Simulation summary

Task: estimate the DFT (r2SCAN) result for Y$_{2}$Ni$_{3}$In$_{5}$ in #36.
Answer: ħω_p (r²SCAN) 3.25 eV, 300 K resistivity of 8-nm-wide square nanowires calculated with the r²SCAN functional 25.8 μΩ-cm, electrical resistivity due to phonon scattering at 77 K, calculated with Ziman's formula and the r2SCAN functional 8.19 μΩ-cm, r2SCAN Drude scattering time τ at 300 K 11.0 fs, r2SCAN phonon-limited TCR at 300 K 0.349 % per K and electrical resistivity anisotropy ratio (max/min) 6.72

Q: What does DFT (r2SCAN) give for dinickel germanide (Ni$_{2}$Ge) in #62?
A: The ħω_p (r²SCAN) is 4.17 eV, the Drude relaxation time at 300 K is 12.6 fs, the relative temperature coefficient of the electron-phonon resistivity, d(ln ρ)/dT, at 300 K is 0.358 % per K, the electrical resistivity anisotropy ratio (max/min) is 1.17 and the e-ph-limited resistivity at 300 K, minimised over current direction is 21.22 μΩ-cm.

Task: estimate the the bands' velocities (r2SCAN, with PBEsol's spin-orbit correction) result for Sr5Ni2Bi in I4/mcm.
Answer: ħω_p (r²SCAN) 1.65 eV

Q: What does DFT (r2SCAN) give for Dy$_{5}$Se$_{7}$ in #12?
A: The ħω_p (r²SCAN) is 2.08 eV, the 300 K resistivity of 8-nm-wide square nanowires calculated with the r²SCAN functional is 66.8 μΩ-cm, the electron-phonon resistivity at 77 K in the Ziman approximation is 16.60 μΩ-cm, the r2SCAN Drude scattering time τ at 300 K is 12.6 fs, the r2SCAN phonon-limited TCR at 300 K is 0.351 % per K and the r2SCAN electrical resistivity anisotropy ratio (max/min) is 9.08.

Q: What does the bands' velocities (r2SCAN, with PBEsol's spin-orbit correction) give for LaTh$_{3}$N$_{4}$ in #65?
A: The ħω_p (r²SCAN) is 4.88 eV.

Task: estimate the the bands' velocities (r2SCAN, with PBEsol's spin-orbit correction) result for Th2C2As in C2/c.
Answer: ħω_p (r²SCAN) 2.90 eV

Task: estimate the DFT (r2SCAN) result for Zr$_{3}$ZnO in #63.
Answer: ħω_p (r²SCAN) 3.47 eV, 300 K resistivity of 8-nm-wide square nanowires calculated with the r²SCAN functional 33.8 μΩ-cm, electrical resistivity due to phonon scattering at 77 K, calculated with Ziman's formula and the r2SCAN functional 8.37 μΩ-cm, r2SCAN Drude scattering time τ at 300 K 7.4 fs, r2SCAN phonon-limited TCR at 300 K 0.367 % per K and r2SCAN electrical resistivity anisotropy ratio (max/min) 5.52

Q: What does the bands' velocities (r2SCAN, with PBEsol's spin-orbit correction) give for Ti3TaGe2C2 in P3m1?
A: The ħω_p (r²SCAN) is 4.79 eV.

Q: What does the bands' velocities (r2SCAN, with PBEsol's spin-orbit correction) give for HfTa$_{3}$C$_{4}$ in #166 (spin-orbit: if heavy)?
A: The ħω_p (r²SCAN) is 6.12 eV.

Task: estimate the the bands' velocities (r2SCAN, with PBEsol's spin-orbit correction) result for mitrofanovite Pt3Te4 in R-3m.
Answer: ħω_p (r²SCAN) 3.77 eV

Task: estimate the DFT (r2SCAN) result for AlTi3N2 in P63/mmc.
Answer: ħω_p (r²SCAN) 2.72 eV, 300 K resistivity of 8-nm-wide square nanowires calculated with the r²SCAN functional 78.8 μΩ-cm, electrical resistivity due to phonon scattering at 77 K, calculated with Ziman's formula and the r2SCAN functional 3.69 μΩ-cm, r2SCAN Drude scattering time τ at 300 K 10.2 fs, relative temperature coefficient of the electron-phonon resistivity, d(ln ρ)/dT, at 300 K 0.474 % per K and r2SCAN electrical resistivity anisotropy ratio (max/min) 1.19

Task: estimate the the bands' velocities (r2SCAN, with PBEsol's spin-orbit correction) result for A15 Zr3Au in Pm-3n.
Answer: ħω_p (r²SCAN) 3.55 eV